| Formula | System | Theory | Remark | Result |
|---|---|---|---|---|
| interstitial H in amorphous In-Si oxide (In:Si = 14:1) | mean over 5 sites with 3 In around the site | HSE06 hybrid DFT | a learned potential made the glass; not checked against measurements; in r2SCAN it would probably ionise first at some sites | lowest single-hop barrier (charge -1, H moves among the metals) 0.81 eV |
| interstitial hydrogen in amorphous indium tungsten oxide (In:W = 14:1) | avg. over sites | DD-PBE0 | a learned potential made the glass; not checked against measurements; in r2SCAN it would probably ionise first at most sites | lowest single-hop barrier (charge -1, H moves among the metals) 0.93 eV |
| interstitial hydrogen in amorphous indium titanium oxide (In:Ti = 5:1) | avg. over sites | DD-PBE0 | a learned potential made the glass; not checked against measurements | lowest single-hop barrier (charge +1, the proton moves to another O) 0.77 eV |
| Cl_O in amorphous In-Ga-Zn-O (In:Ga:Zn = 3:2:1) | avg. over sites | HSE06 (relaxed in HSE06) | a learned potential made the glass; not checked against measurements; a lower hop is often missed; one hop doesn't show how mobile it is; the sites that gave a value needn't be typical | lowest single-hop barrier (charge +1, Cl moves to another place) 1.78 eV |
| oxygen interstitial (O_i) in a-In-Ga-Zn-O with In:Ga:Zn = 2:1:3 | avg. over sites | HSE06 hybrid DFT | a learned potential made the glass; not checked against measurements; it may sooner change its charge at some sites; a lower hop is often missed; the sites that gave a value needn't be typical | lowest single-hop barrier (charge -2, the spare oxide ion moves on) 0.98 eV |
| chlorine interstitial (Cl_i) in a-In-Ga-Zn-O with In:Ga:Zn = 2:2:1 | avg. over sites | HISS | a learned potential made the glass; not checked against measurements; a lower hop is often missed; one hop doesn't show how mobile it is | lowest single-hop barrier (charge -1, Cl moves to another place) 1.48 eV |
| an O vacancy holding one H in amorphous In-Al-Zn oxide (In:Al:Zn = 3:1:2) | mean over sites | HISS | a learned potential made the glass; not checked against measurements; in r2SCAN it would probably ionise first at some sites | lowest single-hop barrier (charge +1, H moves among the metals) 1.43 eV; lowest single-hop barrier (charge +1, from H on metal to a hydroxyl) 1.21 eV |
| an O vacancy holding one H in amorphous In-Al oxide (In:Al = 2:1) | mean over sites | DD-PBE0 | a learned potential made the glass; not checked against measurements; in r2SCAN it would probably ionise first at some sites | lowest single-hop barrier (charge +1, H moves among the metals) 1.22 eV |
| fluorine interstitial (F_i) in a-In-Ga-Zn-O with In:Ga:Zn = 5:1:6 | avg. over sites | HISS | a learned potential made the glass; not checked against measurements; a lower hop is often missed; one hop doesn't show how mobile it is | lowest single-hop barrier (charge -1, F moves to another place) 0.99 eV |
| Cl_O in amorphous In-Ga-Zn-O (In:Ga:Zn = 4:2:3) | avg. over sites | HSE06 hybrid DFT | a learned potential made the glass; not checked against measurements; a lower hop is often missed; one hop doesn't show how mobile it is | lowest single-hop barrier (charge +1, Cl moves to another place) 1.54 eV |
| interstitial H in amorphous In-Sn-Zn oxide (In:Sn:Zn = 1:1:1) | mean over sites | HSE06 (relaxed in HSE06) | a learned potential made the glass; not checked against measurements; in r2SCAN it would probably ionise first at some sites; a larger cell would probably lower r2SCAN's barrier at some sites | lowest single-hop barrier (charge -1, H moves among the metals) 1.00 eV |
| substitutional Cl on the O site in amorphous Ga-Zn-O (Ga:Zn = 2:1) | avg. over sites | HISS | a learned potential made the glass; not checked against measurements; a lower hop is often missed; one hop doesn't show how mobile it is | lowest single-hop barrier (charge +1, Cl moves to another place) 1.97 eV |